Within r²SCAN, the Ga4Ir5Zn(105) surface [P4/mmm] is found to have a surface energy of 1.6 J/m2.
the Ti2Zr(0001) surface [P6/mmm] was studied in LDA, where its surface energy equals 2.2 J/m2.